crystal	system	method	remark	result
H-covered Si(001)-2×1, strained by +3.0% in its plane	reaction Ge2H6(g) + H* → GeH3* + GeH4(g) (exchange with a surface group; the molecule's Ge atom gives one of its own H atoms to the leaving group, and takes the surface's) at a surface Si atom, 2.51 nm² cell	ωB97M-V//r2SCAN+rVV10	not checked against measurements	adsorption energy before reaction (negative if bound) -0.53 eV; reaction energy from separated reactants to separated products -0.16 eV; E(adsorbed products) − E(separated reactants), before desorption -0.37 eV; desorption energy of the gas-phase product 0.22 eV
OH-functionalized amorphous SiO2 at 4.1 OH/nm²	etch step (*O)2Si(OH)2 + HF(g) → (*O)SiF(OH)2 + *OH (HF breaking the Si-O back bond; once the site has reacted with 1 H2O), at the Si that starts bonded to O at 1.61, O at 1.63, O at 1.63 and O at 1.63 Å, whose 1.63 Å bond breaks, 1.45 nm² cell	rev-vdW-DF2//r2SCAN+rVV10	not checked against measurements; one patch of a glass that a learned potential made; one site of one small amorphous model; the surface is metastable, as it has a lower form	reactant adsorption energy (negative if bound) -0.59 eV; reaction energy from separated reactants to product -0.36 eV; ΔE_rxn (separated reactants → product, best site found) -0.64 eV